With ωB97M-V//ωB97X-D3(BJ), we obtain for gaseous Ru(NH3) (name: ammineruthenium) (remark: a ground state's spin is unsure) a Ru 5s share of the orbital emptied by vertical ionization of 85 %, a share of the orbital emptied by vertical ionization that lies outside the free atoms' occupied shells of 5 % and a root-mean-square radius of the orbital emptied by vertical ionization of 2.1 Å.